Simulation summary

As(C) (next to 4 Nb) in ZrNb2Si2C5 in P3m1 (1 of 20 replaced) was studied in r2SCAN+SOC, where its DOS within ~0.4 eV of EF equals 0.238 states/eV per atom.
Within DFT-PBEsol, Mn(Zr) (site 1 of 3) in HfZr2Co3 in P-3m1 (1 of 12 replaced) is found to have a DOS within ~0.4 eV of EF of 0.970 states/eV per atom, a spin polarization around the Fermi energy of -4.81 %, a net spin magnetization integrated over the cell of 14.56 μ_B and a maximum local spin moment of 3.511 μ_B.
Hf4ZrC5 in I4/mmm was studied in r2SCAN+SOC, where its DOS within ~0.4 eV of EF equals 0.112 states/eV per atom.
Within r2SCAN+SOC, RuIr3 in P-6m2 is found to have a DOS within ~0.4 eV of EF of 1.004 states/eV per atom.
Within DFT-HSE06, Sc3Pd2In3 in P-62m is found to have a DOS within ~0.4 eV of EF of 0.466 states/eV per atom.
Ag3Zn3In in P6_3/m was studied in DFT-r2SCAN, where its DOS within ~0.4 eV of EF equals 0.235 states/eV per atom.
Ca3Au4Ge2 in C2/m was studied in rMS-RPBEl, where its DOS within ~0.4 eV of EF equals 0.421 states/eV per atom.
Within DFT (LDA), neutral V(O) (next to 2 Ru) in LiBa3Ru2O9 in P-3m1 (30 atoms per supercell) is found to have a DOS within ~0.4 eV of EF of 0.606 states/eV per atom.
Within DFT-r2SCAN, Pb(Sb) in Ca5Sb3 in P6_3/mcm (1 of 12 replaced) is found to have a DOS within ~0.4 eV of EF of 0.247 states/eV per atom.
Zr substituting for Ta (next to 6 Mo and 2 Ta) in Ta2Mo in P-3m1 (1 in 24) was studied in DFT-r2SCAN, where its DOS within ~0.4 eV of EF equals 0.971 states/eV per atom.
PtPd9Zn2 in P4/mmm was studied in DFT-r2SCAN, where its DOS within ~0.4 eV of EF equals 1.051 states/eV per atom.
Ta(Zr) (next to 3 Bi, 3 Ga and 2 Zr) in Zr10Ga3Bi3 in P-62m (10% Ta substitution) was studied in TM, where its DOS within ~0.4 eV of EF equals 0.644 states/eV per atom.